Mo5Nb5Si6 (Cm, No. 8) by r2SCAN => mean energy of a set of vacancies 2.07 eV
Bi2NiLi (P-3m1, No. 164) by r2SCAN => mean energy of a set of vacancies 0.92 eV